cubic Y₂O₃, Zr substituting for Y (Zr_Y), in its lowest form at each charge | r²SCAN (remark: its two charges lie on unlike sites or axes; not checked against measurements) | ε(0/-) − E_v: 4.61 eV | pressure coefficient of ε(0/-1) − E_V: 28 meV/GPa | linear pressure coefficient of E_CBM − ε(0/-1): -1 meV/GPa
gaseous RhHCl2, name: dichlorohydridorhodium | B2GP-PLYP-D3(BJ)//ωB97X-D3(BJ) (remark: not checked against measurements) | vertical photodetachment energy of the anion: 3.74 eV
3C-SiC (space group F-43m), W substituting for Si (W_Si), charge +2, no free-carrier scattering | HSE06 (partly with r²SCAN force constants) + T-matrix and Boltzmann transport (remark: the same calculation in r2SCAN missed its lab check on dopants that give free carriers; the defect's scattering is probably a little low; from a small supercell, whose images affect the defect strongly) | κ_L at 300 K with 1 × 10¹⁷ defects/cm³: 533 W/(m·K) | κ_lat(300 K) at a defect concentration of 1×10¹⁸ cm⁻³: 488 W/(m·K) | lattice thermal conductivity (LTC) with 1 × 10^19 defects/cm^3 at T = 300 K: 362 W/(m·K) | lattice thermal conductivity κ_L (300 K, 1e20 defects/cm³): 159 W/(m·K)
the reaction SiClOC(CH3)(CHC(CH3)(O))* → acac* + SiCl* on Sc/Si-terminated ScSi(010) (axes c < a < b), acac: acetylacetonate | optB88-vdW//rev-vdW-DF2 (remark: not checked against measurements; the program warned about an electronic state; a bond is so stretched that an adsorbate may be little more than its pieces) | reaction energy relative to isolated adsorbed species, without coadsorbate interactions: -0.54 eV
cubic Li1 Ni2 Si1 (space group Fm-3m) | TASK (remark: not checked against measurements) | A_FS (sum of spin-up and spin-down): 48.8 Å⁻² | ⟨v_F⟩: 6.76 ×10⁵ m/s | Fermi-level DOS per atom: 0.499 states/(eV atom)
cleavage of C₂H₆* into 2 CH₃* on Si-terminated WSi₂(112) in its tetragonal phase | RPBE//rev-vdW-DF2 | transition-state energy relative to the gas-phase reactant: 2.15 eV
interstitial H in non-crystalline Ga-Zn oxide of metal ratio Ga:Zn = 1:5, 150-atom sample no. 1, Fermi level at the conduction band minimum, against ½H2 | HISS (remark: a learned potential made the glass; the activation energy is too high, to judge by measurements; the highest saddle's energy is only estimated) | formation plus migration energy for long-range diffusion, from the lowest-energy site, charge state +1: 0.95 eV
S at the Σ3 (112)[1-10] CTB in BCC Mo, substituting for Mo, 8.22 solute atoms per nm² | LAK + Landauer transport (remark: the same calculation in r2SCAN missed its lab check on pure metals' clean boundaries; the solute changed the boundary's structure; may not be converged) | ΔRA relative to the clean boundary: 0.597 fΩ m² | RA product: 1.27 fΩ m² | mean electron reflectivity: 59.5 % | Landauer conductance divided by cross-sectional area: 0.4672 ×10¹⁵ S/m²
amorphous InGaZnO₄ with 6.9×10¹⁴ OH/cm², reaction [C4H9S]* + MoO2Cl2 → Cl* + [C4H9S]MoO2Cl at a full inhibitor layer of butanethiol (bound by BuSH + OH* → C4H9S* + H2O; 5.2 per nm²), less one molecule per cell,, 1.16 nm² cell | optB88-vdW//r²SCAN+rVV10 (remark: not checked against measurements; one patch of a glass that a learned potential made; the separated products may be too high; the slab has a lower form) | energy of the separated products relative to the separated reactants: 0.34 eV
a regular O atom near the interface of amorphous Al2O3 on amorphous In3GaZn2O8, 3.2 Å into the amorphous Al2O3 from interface 1, total charge +1, reaction: O-H → H on another O, sought towards the channel's middle | r²SCAN + harmonic transition-state theory (remark: one path at one site in one model; only H's modes are counted; no tunnelling; not checked against measurements) | forward H/D kinetic isotope effect at 125 °C: 3.9 | forward H/D kinetic isotope effect at 400 °C: 2.4
TiN(111) with a complete O monolayer at the would-be N positions and 1/3 ML of H bound to O, surface Ti atom (bonded to 3 O, and to O and C of the adsorbate; 0.7 Å above the adsorbate-free surface's top heavy atom) beside intact adsorbed hexafluoroacetylacetone (enol), coverage 1.08 per nm² | r²SCAN ΔSCF on r²SCAN+rVV10 geometries (remark: its lab check passed, but had no case like this; an idealized termination; a bond of the surface opens) | Ti 2p3/2 core-level shift with respect to the substrate line: 0.82 eV | Ti 2p3/2 BE shift from the substrate line (initial-state part only): 0.41 eV | relaxation contribution to the Ti 2p3/2 chemical shift with respect to the substrate peak: 0.41 eV
O-MoO₂Cl*-bearing amorphous Ta₂O₅ surface with 4.7 OH per nm², made by O-H* + MoO₂Cl₂ → O-MoO₂Cl* + HCl, reaction MoO2Cl* + H2 → MoHOCl(OH)*, 1.27 nm² cell, gas at 10 Pa | transition-state theory on HSE06-D3(BJ)//r²SCAN+rVV10 (remark: not checked against measurements; one patch of a glass that a learned potential made; the adsorbed and transition states count from slightly different forms of the surface; the precursor's own reaction is doubtful; the product can fall back, so it assumes a further step that takes 1 s; the reference surface relaxed to a lower form; the slab has a lower form; with estimated vibrations) | log₁₀ of the net reaction rate per surface site (s⁻¹) at 150 °C, side reactions ignored: -15.2 | log₁₀ of the net reaction rate per surface site (s⁻¹) at 250 °C, side reactions ignored: -13.7 | log₁₀ of the net reaction rate per surface site (s⁻¹) at 350 °C, side reactions ignored: -13.3 | log₁₀ of the net reaction rate per surface site (s⁻¹) at 450 °C, side reactions ignored: -13.1
a-In–Ga–Zn–O with cation ratio In:Ga:Zn = 1:3:2, Zn atom (neighbours O at 1.97, 1.98, 2.07 and 2.07 Å; nearest metal Zn at 3.04 Å; 2.32 Å from the defect) at an O vacancy (charge +1; the missing O was bonded to 1 In, 1 Ga and 2 Zn; nearest metals Ga at 1.6 Å, Zn at 1.9 Å, Zn at 2.3 Å, In at 2.7 Å and Ga at 3.5 Å) | LAK on r²SCAN geometries (remark: a learned potential made the glass; this form is never the stable one in HSE06) | spin-up minus spin-down s-electron count in the atomic PAW sphere: -0.002 electrons | on-site p spin magnetisation within the PAW radius: -0.001 electrons | d component of the site-projected spin magnetisation (PAW sphere): 0.003 electrons
gaseous Mo(SiH3)(CO)2(NO) | ωB97X-D3(BJ) | electric dipole moment: 2.17 D
clean (110) surface of NiAl, Cl atom (bonded to Ta, and to Al of the surface; one of 4 alike) of intact adsorbed TaCl5, coverage 1.08 per nm² | r²SCAN ΔSCF on r²SCAN+rVV10 geometries (remark: its lab check passed, but had no case like this) | Cl 2p3/2 core-electron binding energy (CEBE) from E_F on a scale anchored to one measured line: 198.93 eV
L12 TaRh₃ | HSE06 (remark: not checked against measurements) | areal ballistic conductance for transport normal to the (001) plane: 0.670 ×10¹⁵ S/m² | areal ballistic conductance for transport normal to the (110) plane: 0.651 ×10¹⁵ S/m² | areal ballistic conductance for transport normal to the (111) plane: 0.658 ×10¹⁵ S/m² | orientation-averaged ballistic conductance per unit area: 0.659 ×10¹⁵ S/m²
isolated neutral In–W atom pair, lowest electronic state found, spin-unrestricted | scalar-relativistic r²SCAN | N↑ − N↓ at 1.1 Å separation: 3 | N↑ − N↓ at 1.2 Å separation: 3 | N↑ − N↓ at 1.3 Å separation: 3 | N↑ − N↓ at 1.4 Å separation: 3 | N↑ − N↓ at 1.5 Å separation: 3 | N↑ − N↓ at 1.6 Å separation: 3
amorphous HfO₂ with 6.7×10¹⁴ OH/cm², tetrakis(dimethylamido)hafnium adsorbed on a full inhibitor layer of benzenethiol (bound by PhSH + OH* → C6H5S* + H2O; 4.2 per nm²), 1.19 nm² cell | r²SCAN+rVV10 (remark: one patch of a glass that a learned potential made) | closest-contact distance r_min from adsorbate H to inhibitor H: 2.09 Å | height of the precursor Hf atom above the topmost heavy atom of the undisturbed layer: 2.7 Å | net QTAIM (Bader) charge of the adsorbed species: 0.02 e
hexagonal Al3 Hf4 (space group P6/mmm) | rev-vdW-DF2 | volume per atom: 19.0 Å³/atom
[Ca(OH)(H₂O)₆]⁺(aq) = [Ca(OH)₂(H₂O)₅](aq) + H⁺(aq) | r²SCAN-D4/SMD//B3LYP-D4 with 12 explicit outer waters (remark: the same calculation in ωB97M-V/SMD missed its lab check; the method's mean absolute error on like measurements is 2.6 log units) | pK_a at 25 °C: 11.0
isolated neutral Ar–K atom pair, lowest electronic state found, relative to the separate atoms | scalar-relativistic r²SCAN (remark: not checked against measurements) | interaction potential at an internuclear distance of 1.6 Å: 14.63 eV | interaction potential at an internuclear distance of 1.8 Å: 7.607 eV | interaction potential at an internuclear distance of 2 Å: 3.834 eV | interaction potential at an internuclear distance of 2.2 Å: 1.893 eV | interaction potential at an internuclear distance of 2.4 Å: 0.928 eV | interaction potential at an internuclear distance of 2.6 Å: 0.459 eV
antipolar Pbca-Hf₀.₅Zr₀.₅O₂ with 3.12% of the host cations replaced by magnesium and 1.56% of the oxygen sites left vacant to compensate, clamped to the polar phase's (111) plane at -1% biaxial strain, in its own lowest orientation, one quasi-random Zr16Hf15MgO63 cell | HSE06 on r²SCAN+rVV10 geometries (remark: not checked against measurements) | E_HOMO − E_HOMO(polar Pca2_1 film), anion-aligned: -0.12 eV | conduction band minimum relative to that of the polar Pca21 film (aligned at the anions): 0.08 eV
zinc-blende InP (space group F-43m), interstitial C, in the growth that favours it most, with chemical potentials relative to the elements of 0 eV for C | r²SCAN+rVV10 with HSE06 band edges (remark: a lower state may be missing; an unsure finite-size correction; not checked against measurements) | formation energy (charge +4, Fermi level at VBM): 3.98 eV
surface reaction cyclo[C(CHCH)CHCHCHCH](ads) → cyclo[C(CHCH)CCHCHCH](ads) + H(ads) on Ir(211) | harmonic transition-state theory on optB88-vdW//rev-vdW-DF2 (remark: the same calculation in rev-vdW-DF2 missed its lab check on barriers) | log10(k_1/s⁻¹), forward step, T = 200 °C: 4.7 | log10(k_1/s⁻¹), forward step, T = 300 °C: 6.2 | log10(k_1/s⁻¹), forward step, T = 400 °C: 7.3 | log10 k_b (s⁻¹ per site, unit coverages) at 300 °C: 3.9